First-principles data

formula, space group, system, functional, remark, result
MgO, #225, "nitrogen substituting for oxygen complexed with interstitial hydrogen (N_{O}–H_{i}), charge -1, spin 1/2, about Cs symmetry, nucleus: O with 1 H at 1.92 Å and 6 Mg at 2.04 to 2.25 Å, 1.92 Å from the atom with the most spin", r²SCAN on HSE06 geometries, this charge is never the stable one; in a test radical the isotropic part was over 25% off the all-electron value, "¹⁷O A_iso -93.0 MHz; axial component of the ¹⁷O hyperfine tensor, (A∥ − A_iso)/2 -19.5 MHz"
wurtzite OZn, -, "nickel substituting for zinc (Ni_{Zn}), charge 0, spin 1, about Cs symmetry, nucleus: O with 4 Zn at 1.97 to 1.98 Å, 4.97 Å from the atom with the most spin, mean of 2 alike", HSE06, -, "¹⁷O A_iso -0.58 MHz; axial component of the ¹⁷O hyperfine tensor, (A∥ − A_iso)/2 -0.21 MHz; ¹⁷O quadrupolar coupling constant CQ -0.12 MHz; ∫(ρ↑ − ρ↓) dV over the atom's Voronoi cell 0.002 electrons; integrated p spin density inside the atomic PAW sphere 0.001 electrons"
alpha-Al2O3, -, "silicon substituting for aluminum complexed with zinc substituting for aluminum (Si_{Al}–Zn_{Al}), charge -1, spin 1/2, about C1 symmetry, nucleus: O with 3 Al at 1.80 to 1.91 Å, 2.3 Å from the atom with the most spin", HSE06, this charge is never the stable one, "¹⁷O A_iso -97.1 MHz; axial component of the ¹⁷O hyperfine tensor, (A∥ − A_iso)/2 -11.9 MHz; ¹⁷O quadrupolar coupling constant CQ 2.44 MHz; η_EFG 0.71; ∫(ρ↑ − ρ↓) dV over the atom's Voronoi cell 0.086 electrons; s-orbital spin population in the atom's PAW sphere 0.011 electrons"
monoclinic HfO2, P21/c, "C on O's site next to Lu on Hf's site, charge 0, spin 1/2, on the O site with 3 Hf at a mean 2.08 Å, about C1 symmetry, nucleus: O with 1 C at 1.47 Å and 3 Hf at 2.21 to 2.22 Å, 1.47 Å from the atom with the most spin", r²SCAN on HSE06 geometries, in a test radical the isotropic part was over 25% off the all-electron value, "¹⁷O A_iso -20.6 MHz; axial component of the ¹⁷O hyperfine tensor, (A∥ − A_iso)/2 -10.6 MHz"
m-O2Zr, -, "platinum substituting for zirconium (Pt_{Zr}), charge -1, spin 1/2, about C1 symmetry, nucleus: O with 1 Pt at 2.12 Å and 3 Zr at 2.16 to 2.31 Å, 2.12 Å from the atom with the most spin", PBEsol on HSE06 geometries, this charge is never the stable one, "¹⁷O A_iso -7.17 MHz; axial component of the ¹⁷O hyperfine tensor, (A∥ − A_iso)/2 -2.56 MHz; ¹⁷O quadrupolar coupling constant CQ -4.10 MHz; ∫(ρ↑ − ρ↓) dV over the atom's Voronoi cell 0.014 electrons"
alpha-quartz O2Si, -, "zirconium substituting for silicon complexed with interstitial potassium (Zr_{Si}–K_{i}), charge 0, spin 1/2, about C1 symmetry, nucleus: O with 1 Si at 1.58 Å and 1 Zr at 1.98 Å, 1.98 Å from the atom with the most spin", PBEsol on HSE06 geometries, this charge is never the stable one, "¹⁷O A_iso -5.46 MHz; axial component of the ¹⁷O hyperfine tensor, (A∥ − A_iso)/2 -2.09 MHz; ¹⁷O quadrupolar coupling constant CQ -2.60 MHz; ∫(ρ↑ − ρ↓) dV over the atom's Voronoi cell 0.044 electrons"
anatase TiO2, I41/amd, "Al on Ti's site next to N on O's site, charge +1, spin 1/2, about Cs symmetry, nucleus: O with 1 N at 1.33 Å and 2 Ti at 2.02 to 2.16 Å, 1.33 Å from the atom with the most spin", DD-PBE0 on HSE06 geometries, -, "¹⁷O A_iso -25.8 MHz; axial component of the ¹⁷O hyperfine tensor, (A∥ − A_iso)/2 -52.8 MHz; ¹⁷O quadrupolar coupling constant CQ -9.63 MHz; ∫(ρ↑ − ρ↓) dV over the atom's Voronoi cell 0.296 electrons"
tetragonal rutile O2Sn, -, "chromium substituting for tin (Cr_{Sn}), charge -1, spin 3/2, about D2h symmetry, nucleus: O with 3 Sn at 2.06 Å, 3.81 Å from the atom with the most spin, mean of 4 alike", PBEsol on HSE06 geometries, not a gapped ground state in this method, "¹⁷O A_iso -4.89 MHz; axial component of the ¹⁷O hyperfine tensor, (A∥ − A_iso)/2 -0.23 MHz; ¹⁷O quadrupolar coupling constant CQ 6.40 MHz; ∫(ρ↑ − ρ↓) dV over the atom's Voronoi cell 0.006 electrons"
ordered Hf0.5Zr0.5O2, #7, "nitrogen substituting for oxygen complexed with tungsten substituting for hafnium (N_{O}–W_{Hf}), polar orthorhombic phase, Hf and Zr in alternate (001) planes, charge 0, spin 1/2, on the O site with 2 Hf and 1 Zr at a mean 2.11 Å, about C1 symmetry, nucleus: O with 1 Hf at 2.02 Å and 2 Zr at 2.03 to 2.14 Å, 2.77 Å from the atom with the most spin", r²SCAN on HSE06 geometries, in a test radical the isotropic part was over 25% off the all-electron value, "¹⁷O A_iso -22.5 MHz; axial component of the ¹⁷O hyperfine tensor, (A∥ − A_iso)/2 -2.43 MHz"
beta-Ga2O3, C2/m, "Ca on Ga's site next to a vacancy of O, charge 0, spin 1/2, on the O site with 3 Ga at a mean 1.91 Å and the Ga site with 6 O at a mean 2.00 Å, about C1 symmetry, nucleus: O with 4 Ga at 1.86 to 2.07 Å, 1.86 Å from the atom with the most spin", PBEsol on HSE06 geometries, this charge is never the stable one, "¹⁷O A_iso -34.6 MHz; axial component of the ¹⁷O hyperfine tensor, (A∥ − A_iso)/2 -6.68 MHz; ¹⁷O quadrupolar coupling constant CQ -2.62 MHz; ∫(ρ↑ − ρ↓) dV over the atom's Voronoi cell 0.043 electrons"
bixbyite O3Y2, -, "scandium substituting for yttrium (Sc_{Y}), charge +1, spin 1/2, on the Y site with 6 O at a mean 2.28 Å, about C1 symmetry, nucleus: O with 1 Sc at 2.18 Å and 3 Y at 2.27 to 2.38 Å, 2.85 Å from the atom with the most spin", DD-PBE0 on HSE06 geometries, -, "¹⁷O A_iso -7.82 MHz; axial component of the ¹⁷O hyperfine tensor, (A∥ − A_iso)/2 -9.66 MHz; ¹⁷O quadrupolar coupling constant CQ 1.35 MHz; ∫(ρ↑ − ρ↓) dV over the atom's Voronoi cell 0.055 electrons"
hexagonal La2O3, #164, "hafnium substituting for lanthanum complexed with a missing oxygen atom (Hf_{La}–v_{O}), charge -3, spin 1, on the O site with 4 La at a mean 2.39 Å, about Cs symmetry, nucleus: O with 1 Hf at 2.04 Å and 3 La at 2.43 to 2.61 Å, 2.61 Å from the atom with the most spin", DD-PBE0 on HSE06 geometries, the ground state is unsure, "¹⁷O A_iso -2.82 MHz; axial component of the ¹⁷O hyperfine tensor, (A∥ − A_iso)/2 -1.98 MHz; ∫(ρ↑ − ρ↓) dV over the atom's Voronoi cell 0.095 electrons"